Computed values

According to DFT-PBEsol, Sc3Hf2NbN6 (C2/m, No. 12) has a Debye temperature from elastic constants of 680.0 K.
According to PET-OMat-S (machine-learned potential), Ni3PdPt4Bi8 (P-3m1, No. 164) has a Debye temperature from elastic constants of 176.4 K.